With PBEsol, we obtain for substitutional zinc on the niobium site in D022 niobium trialuminide (1/9 substitution) a substitution energy E_sub of 2.81 eV.

With PBEsol, we obtain for a (100) slab of orthorhombic La2Ni2Ga (space group Cmmm) (t_film = 5.9 Å) a surface energy of 1.28 J/m².

With PBEsol, we obtain for a (110) slab of tetragonal ZrTiFe2 (space group P4/mmm) (t_film = 4.3 Å) a WF of 3.93 eV.

With r2SCAN, we obtain for a (001) slab of monoclinic Ti2Cr2C3 (space group C2/m) (t_film = 9.6 Å) (remark: doubtful: it includes the strain energy of another functional's geometry) a surface energy of 1.99 J/m².

Calculations on a (110) slab of orthorhombic PbBrI (space group Pnma) (t_film = 10.0 Å) with HSE06 yield an EA of 3.17 eV.

Calculations on ScFeO3 (space group Pnma) with HSE06 (remark: doubtful: it includes the strain energy of another functional's geometry) yield a formation enthalpy of -2.66 eV/atom.

With r²SCAN+SOC, we obtain for tetragonal Zr4IrPt (space group P4/mcc) (remark: doubtful: the average over energy may be far from the value at the Fermi level itself, and can even change the other way) a N(E) within ~0.4 eV of E_F of 1.106 states/eV per atom.

With HSE06, we obtain for a (10-10) surface slab of Ca6AuSb2 (film thickness ~14 Å, plane indexed on the ordered lattice) (remark: doubtful: this k-mesh is coarse for a metal) a WF of 2.68 eV.

With r2SCAN, we obtain for rhombohedral Zr3Mo3N4 (space group R32) a unit-cell parameter a of 5.299 Å and a c-axis lattice parameter of 15.69 Å.

With r²SCAN+rVV10, we obtain for orthorhombic Ge3Se2S (space group Amm2) a N(E) within ~0.4 eV of E_F of 0.085 states/eV per atom and an enthalpy of mixing ΔH_mix from the Amm2 end members GeS and GeSe of 7.596 meV/atom.

With r²SCAN+SOC, we obtain for a (010) slab of orthorhombic Nb3Pd (space group Cmmm) (t_film = 4.4 Å) a WF of 4.30 eV.

With r2SCAN, we obtain for orthorhombic TiAl2 (space group Pmmn) a formation enthalpy of -0.21 eV/atom.

Calculations on substitutional chromium on the manganese site in orthorhombic MnFe3Co3 (space group Fmm2) (14.3% Cr doping) with PBEsol (remark: doubtful) yield a N(E) within ~0.4 eV of E_F of 1.152 states/eV per atom, an electron spin polarization in an energy window around E_F of -25.82 %, a cell spin magnetic moment of 94.84 μB and a maximum site-projected spin moment of 2.562 μB.

With PBEsol, we obtain for a (100) slab of tetragonal BaAl2Sn2 (space group I4/mmm) (t_film = 7.0 Å) a WF of 3.65 eV.

Calculations on the (100) surface of Nb6Mo (space group C2/m) (5.1 Å film) with LDA yield a N(E) within ~0.2 eV of E_F of 1.357 states/eV per atom.

With r2SCAN, we obtain for monoclinic Ba3HfZr2P6 (space group C2/m) a bulk modulus K of 76 GPa.